DFT results

formula & case & theory & remark & result \\
\hline
a-InGaZnO (In:Ga:Zn = 5:1:3) & O atom (bonded to 4 In at 2.08 to 2.31 Å) (the lower in coupling of 2 such), defect-free, melt-quenched sample 3 & HSE06 on r2SCAN geometries & such values missed their lab check; a learned potential made the glass; the sign means little, as η is near 1 & quadrupole coupling C_Q of ¹⁷O -2.62 MHz \\
O vacancy near the SiO$_2$/Si$_{0.75}$Ge$_{0.25}$(001) interface, with Si$_{0.75}$Ge$_{0.25}$ strained to Si & at a depth of 0.7 Å in amorphous SiO$_2$ from interface 2, 2-fold coordinated by Si & HSE06 hybrid DFT & one site in one model; one charge is only metastable; this method missed its lab check & vertical level above valence band of Si0.75Ge0.25 (charge +2 to +1) 0.17 eV; relaxation energy after the vertical transition (charge +2 to +1) 0.41 eV; mass-weighted displacement ΔQ between the charge states (+2/+1) 2.9 amu^½ Å \\
amorphous SiO2 with 4.1 OH per nm² & reaction O-H* + RuCpEt(CO)2 → O-Ru(C5H5)(CO)2* + C2H6 (RuCpEt(CO)2 = dicarbonyl(cyclopentadienyl)(ethyl)ruthenium) at a full inhibitor layer of (dimethylamino)trimethylsilane (bound by SiMe3(NMe2) + H* → SiC3H9* + C2H7N; 2.8 per nm²), less one molecule per cell,, 1.45 nm² cell, gas at 10 Pa & transition-state theory on r2SCAN+rVV10 & not checked against measurements; a spectator ligand has slipped on or left its metal; one patch of a glass that a learned potential made; the slab has a lower form; with estimated vibrations & log10 of the prefactor of the reaction from the adsorbed state in s⁻¹ (250 °C) 12.8; log10 of the rate constant of the reaction from the adsorbed state in s⁻¹ (250 °C) -12.3 \\
dissociation of an isolated GeF$_3$Cl molecule into GeF$_2$Cl and F⁻ upon capture of a free electron & - & B2GP-PLYP-D3(BJ)//ωB97X-D3(BJ) & not checked against measurements & thermochemical threshold energy at 0 K 1.87 eV \\
bare Ru(0001) & methoxo(methyl)bis(methylcyclopentadienyl)hafnium adsorbed on a full inhibitor layer of acetylacetone (enol) (bound by Hacac → C5H7O2* + ½ H2; 2.5 per nm²), less one molecule per cell,, 1.57 nm² cell & r2SCAN+rVV10 & - & shortest distance from the molecule's C to the surface's Ru 2.71 Å; height of the precursor's Hf above the undisturbed layer's top heavy atom 2.3 Å; net Bader charge of the adsorbed molecule 0.03 e \\
perovskite-type SrTiO$_3$ & (001) film at +2% biaxial strain, space group Ima2 & r2SCAN+rVV10 & not checked against measurements & effective coordination number of Ti 5.5; largest displacement of Ti from its ideal site 0.16 Å; largest displacement of O from its ideal site 0.17 Å \\
Ge–O scission by HF(aq) + H$_3$O⁺(aq) in the GeF$_3$-OSiH$_3$ cluster representing the oxide of SiGe & with 3 extra water molecules treated explicitly, 1 mol L⁻¹ preassembled etchant, via an associative pathway & B3LYP-D4/C-PCM & this method missed its lab check; rough, as its top isn't a saddle & Gibbs energy rise at 25 °C (between the two points that set ωB97M-V's barrier) 33.5 kJ/mol \\
low-density amorphous structure of InGaZnO$_4$ at 5.53 grams per cubic centimetre & O atom (bonded to 1 In and 2 Ga at 1.80 to 2.17 Å), defect-free, melt-quenched sample 7 & LAK on r2SCAN geometries & such values missed their lab check; a learned potential made the glass & quadrupole coupling C_Q of ¹⁷O 4.41 MHz \\